According to vdW-DF-cx, selenium incorporated on the zinc sublattice (SeZn) in wolframite-type ZnMoO4 (1 in 4) (remark: doubtful: the run may have ended in a false, metastable or unconverged electronic or spin state) has a cell spin magnetic moment of 0.048 μ_B. According to MS0, a neutral barium monovacancy (VBa) in Ba2Au2SnAs (P-6m2, #187) (24-atom cell, from the pure elements) (remark: doubtful: it includes the strain energy of another functional's geometry) has a ΔEf of 3.9 eV. According to r²SCAN, lutetium incorporated on the scandium sublattice (LuSc) (next to 6 Ag, 2 Bi and 6 Sc) in Sc6Ag5Bi (C2/m, #12) (1 in 12) has a density of states within about 0.4 eV of the Fermi energy of 0.856 states/eV per atom. At the r²SCAN level, a (10-10) slab of Mn2AlO6 (P-31m, #162) (8.1 Å film) shows a calculated band gap Eg of 0.0 eV. At the PBEsol level, a (100) slab of Ti2TaNbN4 (I4/mmm, #139) (10.8 Å film) shows an E_surf of 1.4 J m⁻². According to SevenNet-0 (machine-learned potential), a neutral zinc monovacancy (VZn) (8-fold site) in Mg5CuZn4 (P4/mmm, #123) (40-atom cell, from the pure elements) has a ΔEf of 0.3 eV. At the r²SCAN level, hafnium incorporated on the vanadium sublattice (Hf_V) in V3W5 (Im-3m, #229) (1 in 12) shows a cell length a of 6.223 Å, a mean dopant–neighbour distance over the 8 closest atoms of 2.762 Å and a relative change in volume per atom of 1.468 %. At the PBEsol level, a (110) slab of Sb2OS2 (Cmc21, #36) (11.1 Å film) shows an avg. NN distance rNN of 2.199 Å, an extent of the slab's atomic coordinates along the surface normal of 11.72 Å and a shortest interatomic distance of 1.956 Å.